DFT results

[PBEsol] As2LaRu3 (P6/mmm), -0.8% biaxial strain parallel to (0001): unit-cell edge length a = 5.609 Å, lattice constant c = 3.730 Å, theoretical density = 9.672 g/cm^3, avg. NN distance r_NN = 2.598 Å, minimum distance from La to its nearest neighbors = 3.239 Å, longest center-to-vertex distance in the La coordination polyhedron = 3.730 Å
[PBEsol] ordered Ga0.5Al1.5O3 (R-3): volume = 9.3 Å³ per atom